{"formula": "(0001) face of ruthenium with 25% of its hcp hollows filled by oxygen in a 2×2 superstructure", "case": "O atom (bonded to W, and to Ru of the surface) of intact adsorbed WOCl4, coverage 0.99 per nm²", "xc": "r2SCAN ΔSCF on r2SCAN+rVV10 geometries", "remark": "not checked against measurements; at best metastable, as a reacted form is lower", "O 1s BE shift (after adding the work function of the surface without adsorbates, reference: O attached to W in WOCl₄ vapor) [eV]": -3.18, "O 1s BE shift, initial-state part (adsorbate-free surface WF added, reference: O bonded to W in gas-phase WOCl₄) [eV]": -0.59, "electronic relaxation part of the work-function-corrected oxygen 1s XPS shift vs. O attached to W in WOCl₄ vapour (Φ of the adsorbate-free surface added) [eV]": -2.59}